Solute Au atoms in N1 W1 [Pm$\bar{3}$m] (chemical potentials bounded by the elemental phases or spontaneous vacancy formation, competing compounds not considered) was studied in optB86b-vdW on r²SCAN geometries (remark: not checked against measurements), where its equilibrium activation energy for diffusion by the interstitial mechanism, relative to its most stable site (W-rich limit) equals 4.31 eV and its equilibrium activation energy for diffusion by the interstitial mechanism, relative to its most stable site (N-rich limit) equals 4.66 eV.

Within r²SCAN, solute W atoms in N1 Ta2 [P$\bar{3}$1m] (chemical potentials bounded by the elemental phases or spontaneous vacancy formation, competing compounds not considered) (remark: not checked against measurements; a lower, disordered structure isn't counted; this route is in doubt) is found to have an equilibrium activation energy for diffusion by the interstitial mechanism, relative to its most stable site (Ta-rich limit) of 8.65 eV and an equilibrium activation energy for diffusion by the interstitial mechanism, relative to its most stable site (N-rich limit) of 10.20 eV.

Within optB86b-vdW on r²SCAN geometries, solute Mg atoms in Si2 Ti1 [Fddd] (chemical potentials bounded by the elemental phases or spontaneous vacancy formation, competing compounds not considered) (remark: not checked against measurements; a lower, disordered structure isn't counted; this route is in doubt) is found to have an equilibrium activation energy for diffusion by the interstitial mechanism, relative to its most stable site (Ti-rich limit) of 3.44 eV and an equilibrium activation energy for diffusion by the interstitial mechanism, relative to its most stable site (Si-rich limit) of 2.92 eV.

Solute Ru atoms in Mo2 N1 [I4$_1$/amd] (chemical potentials bounded by the elemental phases or spontaneous vacancy formation, competing compounds not considered) was studied in optB86b-vdW on r²SCAN geometries (remark: not checked against measurements; the host's order may not be its lowest; the perfect host can distort, which makes this less sure; a lower, rearranged form of the interstitial may be missing; a lower, disordered structure isn't counted; this route is in doubt), where its equilibrium activation energy for diffusion by the interstitial mechanism, relative to its most stable site (Mo-rich limit) equals 5.95 eV and its equilibrium activation energy for diffusion by the interstitial mechanism, relative to its most stable site (N-rich limit) equals 6.20 eV.

Within RPBE on r²SCAN geometries, solute Cu atoms in Si2 Ta1 [P6$_2$22] (chemical potentials bounded by the elemental phases or spontaneous vacancy formation, competing compounds not considered) (remark: not checked against measurements) is found to have an equilibrium activation energy for diffusion by the interstitial mechanism, relative to its most stable site (Ta-rich limit) of 4.03 eV and an equilibrium activation energy for diffusion by the interstitial mechanism, relative to its most stable site (Si-rich limit) of 3.36 eV.

Solute Pt atoms in Hf1 N1 [Fm$\bar{3}$m] (chemical potentials bounded by the elemental phases or spontaneous vacancy formation, competing compounds not considered) was studied in PBEsol on r²SCAN geometries (remark: not checked against measurements), where its equilibrium activation energy for diffusion by the interstitial mechanism, relative to its most stable site (Hf-rich limit) equals 8.21 eV and its equilibrium activation energy for diffusion by the interstitial mechanism, relative to its most stable site (N-rich limit) equals 8.17 eV.

Within optB86b-vdW on r²SCAN geometries, solute Fe atoms in Ni1 Si1 [Pnma] (chemical potentials bounded by the elemental phases or spontaneous vacancy formation, competing compounds not considered) (remark: not checked against measurements) is found to have an equilibrium activation energy for diffusion by the interstitial mechanism, relative to its most stable site (Ni-rich limit) of 3.22 eV and an equilibrium activation energy for diffusion by the interstitial mechanism, relative to its most stable site (Si-rich limit) of 4.20 eV.

Within r²SCAN, solute Al atoms in N1 Ti1 [Fm$\bar{3}$m] (chemical potentials bounded by the elemental phases or spontaneous vacancy formation, competing compounds not considered) (remark: not checked against measurements) is found to have an equilibrium activation energy for diffusion by the interstitial mechanism, relative to its most stable site (Ti-rich limit) of 9.32 eV and an equilibrium activation energy for diffusion by the interstitial mechanism, relative to its most stable site (N-rich limit) of 11.54 eV.